Computed values

Calculations on Fr2CuInCl6 (space group Fm-3m) with r2SCAN+rVV10 yield a volume of 26.6 Å³/atom.
With r2SCAN shifted to the HSE06 gap, we obtain for potassium magnesium aluminum fluoride (KMgAlF6) (space group No. 74) a refractive index at long wavelengths of 1.35, an electronic permittivity of 1.82, a refractive index at 589 nm of 1.35, a birefringence at long wavelengths of 0.004, a birefringence at 589 nm of 0.004 and a Abbe number of 130.